DFT results

Q: What does DFT-r2SCAN give for Cs2MgVF6 (Fm-3m)?
A: The density is 5.00 g/cm³, the energy above competing phases is 26 meV/atom and the cohesive energy is 4.56 eV/atom.

Task: estimate the DFT-r2SCAN result for NaCr2O4 (Fd-3m).
Answer: density 4.16 g/cm³, energy above competing phases 95 meV/atom, cohesive energy 4.96 eV/atom and states at Fermi level 0.63 per eV per atom

Task: estimate the DFT-PBEsol result for SrCaNb2O6 (R3).
Answer: density 5.05 g/cm³ and states at Fermi level 0.35 per eV per atom

Q: What does DFT-r2SCAN give for LiClO4·H2O (C2/c)?
A: The density is 2.28 g/cm³, the energy above competing phases is 34 meV/atom and the cohesive energy is 3.21 eV/atom.